Zn₂Au (space group P-62m) by a learned potential, on a structure that the potential relaxed and DFT didn't => volume of the MLFF-optimized structure without DFT optimization 15.42 Å³ per atom, MLFF formation energy E_form of the MLFF-optimised structure without DFT re-optimisation -0.203 eV/atom, MLIP energy above competing phases (MLIP-relaxed structure, no DFT relaxation) 31 meV/atom
ReHf₂B₂ (space group P4/mbm), (201) face by DFT (PBEsol) => surface energy per unit area 3.20 J m⁻²
LiSnSb (space group P4/nmm), (110) surface by r2SCAN meta-GGA => surface energy per unit area 0.34 J m⁻²
CuNdSb₂ (space group P4/nmm), (201) face by r2SCAN meta-GGA => work function 4.18 eV
AlF3 (space group Fd-3m), temperature: 300, grain: 1 by Boltzmann equation in r²SCAN => Tr(κ_L)/3 at 300 K from DFT (r2SCAN) and the Boltzmann transport equation 13.92 W/(m·K), smallest principal value of the lattice thermal conductivity tensor at 300 K from the Boltzmann transport equation with r²SCAN 13.92 W/(m·K), lattice thermal conductivity anisotropy ratio κ_max/κ_min at 300 K (BTE, r2SCAN) 1.00, mean relative spectral width of the phonon modes at 300 K from Boltzmann transport theory at the r²SCAN level 1.00 %, relative coherence contribution to the lattice thermal conductivity at 300 K (BTE, r2SCAN) 5.45 %, average lattice thermal conductivity at 300 K for a grain size of 1 nm (BTE, r2SCAN) 1.54 W/(m·K); vs experiment: AlF3 (phase not stated): thermal conductivity = 0.31 W/(m K) (cross-plane, 0.194-0.544 um film on sapphire)
CdCs₂SiSe₄ (space group C2/c), temperature: 300 by Boltzmann equation in r²SCAN+rVV10 => Tr(κ_L)/3 at 300 K from DFT (r2SCAN) and the Boltzmann transport equation 0.33 W/(m·K), smallest principal value of the lattice thermal conductivity tensor at 300 K from the Boltzmann transport equation with r²SCAN 0.26 W/(m·K), lattice thermal conductivity anisotropy ratio κ_max/κ_min at 300 K (BTE, r2SCAN) 1.44, average frequency-normalised phonon broadening at 300 K from r2SCAN including dispersion interactions 4.3 %, proportion of κ_lat due to interband phonon tunnelling at 300 K (r2SCAN with vdW interactions) 38 %
Sr3V2O8 (space group R-3m), (0001) surface by r2SCAN meta-GGA => surface energy per unit area 0.81 J m⁻²
SnHfO₃ (space group R3m) by r²SCAN with the gap of HSE06, with independent particles => extinction coefficient κ of the film at a wavelength of 365 nm 0.00, Re(ñ) of the film at 365 nm 2.55